DFT results

Formula, Space group, System, Functional, Remark, Result
NbMo2C3, P-62c, -, SevenNet-l3i5 (machine-learned potential), -, bulk modulus 293 GPa
Ca2SiO4, "C2/c, monoclinic", "(010)-oriented surface, 11.0 Å thick", r²SCAN, -, ionization potential 6.70 eV
OsCl4, "Cmmm, orthorhombic", "neutral chlorine monovacancy (2-fold site), 30-atom supercell, Os-rich conditions", r²SCAN-L, doubtful: it includes the strain energy of another functional's geometry, defect formation energy 2.13 eV
BaAlGaB2O7, R3, -, r²SCAN, doubtful, hole mass (harmonic mean over directions) 5.735 m_e
TiTe, P4/nmm, -, r²SCAN+D3(BJ)-ATM, -, density of states within about 0.4 eV of the Fermi level 0.723 states/eV per atom
Ba2MnO4, "I4/mmm, tetragonal", "(001)-oriented surface, 13.1 Å thick", HSE06, not the ground state; doubtful, electron affinity 3.27 eV
KTlAu2I4, "I222, orthorhombic", -, HSEsol, -, calculated band gap 3.44 eV
Ag3CuIn, "Pnma, orthorhombic", "(100)-oriented surface, 7.0 Å thick", HSE06, -, calculated band gap 0.00 eV
CaPt4Si2, "P42/mnm, tetragonal", "sodium atom occupying a calcium lattice site, 1-in-4 replacement", HSE06, doubtful: it includes the strain energy of another functional's geometry, substitution energy 1.66 eV
AlB2-type TaB2, -, "silver atom occupying a tantalum lattice site, 1-in-24 replacement", HSE06, -, density of states within about 0.4 eV of the Fermi level 0.260 states/eV per atom
xifengite (Fe5Si3), -, "iridium atom occupying an iron lattice site (8-fold site), 1-in-20 replacement", HSE06, doubtful: it includes the strain energy of another functional's geometry, substitution energy -0.85 eV
NiAgCu2, "I4/mmm, tetragonal", "(100)-oriented surface, 7.5 Å thick", r²SCAN, -, mean distance to the nearest neighbour 2.512 Å; distance between the film's outermost nuclei 5.963 Å; shortest distance between two atoms 2.452 Å
Ca4Ru4BC3, "I4mm, tetragonal", -, PET-MAD-S 1.6 (machine-learned potential), -, transverse speed of sound in a polycrystal 2.969 km/s; elastic Debye temperature 365.8 K
Zr4Au4Al3Ga, "P-43m, cubic", -, r²SCAN+D3(BJ)-ATM, -, energy of formation -0.65 eV per atom
NpO2F2, "R-3m, rhombohedral", "freestanding sheet, 2 ML", r²SCAN+rVV10, -, cleavage energy 0.20 J/m²
InSiTe3, "P-31m, trigonal", "freestanding sheet, layer count 1", r²SCAN+D4, -, ionization potential 5.47 eV